Calculated properties

AgSbS₂ [Pnma, No. 62], +1% biaxial strain in the (010) plane
functional: DFT-PBEsol
hole mass (harmonic mean over directions): 1.645 m_e
energy relative to the unstrained cell: 0.969 meV/atom
mean in-plane stress, positive in tension: 0.724 GPa

MgZn5S5Se [P3m1]
functional: rSCAN
hole mass (harmonic mean over directions): 0.466 m_e

C8H18N2Te4 [C2/m]
functional: r2SCAN+D3(BJ)
hole mass (harmonic mean over directions): 0.851 m_e

C₅H₅BrClN [Pca2₁, No. 29], at 1.5 GPa
functional: DFT-r2SCAN
remark: doubtful
hole mass (harmonic mean over directions): 3.413 m_e

ZnAl₂Se₄ [R3̄m, No. 166]
functional: MS1
hole mass (harmonic mean over directions): 0.690 m_e

ordered CoPSe₀.₇₅S₀.₂₅ [R3, No. 146]
functional: HLE16
hole mass (harmonic mean over directions): 0.383 m_e

Hf3Sn2S3Se7 [P3m1]
functional: r2SCAN+rVV10
hole mass (harmonic mean over directions): 0.588 m_e

Bi₂InS₄Cl [C2/m, No. 12]
functional: LAK
remark: doubtful
hole mass (harmonic mean over directions): 0.893 m_e

CaN₆ [Fddd, No. 70], -1.2% biaxial strain in the (100) plane
functional: DFT-r2SCAN
remark: doubtful
hole mass (harmonic mean over directions): 5.144 m_e

Na₂HfCl₄Br₂ [C2/m, No. 12]
functional: DFT-HSE06
remark: doubtful
hole mass (harmonic mean over directions): 6.465 m_e

ordered K₀.₅Na₀.₅TaO₃ [Amm2, No. 38]
functional: DFT-r2SCAN
remark: doubtful
hole mass (harmonic mean over directions): 1.580 m_e

Pb₂NbIrO₆ [Fm3̄m, No. 225], on the lattice of Ba2NbIrO6
functional: DFT-r2SCAN
remark: doubtful
hole mass (harmonic mean over directions): 1.710 m_e

BaZnO2 [P3121]
functional: mBJ
hole mass (harmonic mean over directions): 2.646 m_e

TiHf₂S₃Se₃ [R3, No. 146]
functional: DFT-PBEsol
remark: doubtful: the gap is so narrow that the bands may be inverted
hole mass (harmonic mean over directions): 0.227 m_e

ZnWO₄ [P2/c, No. 13], on the lattice of MnWO4
functional: SCAN
remark: doubtful
hole mass (harmonic mean over directions): 1.714 m_e

C₁₄H₁₂O₈S₄ [P1̄, No. 2], +2.4% uniaxial strain along [100]
functional: rVV10
hole mass (harmonic mean over directions): 2.160 m_e
energy relative to the unstrained cell: 0.230 meV/atom
uniaxial stress, positive in tension: 0.330 GPa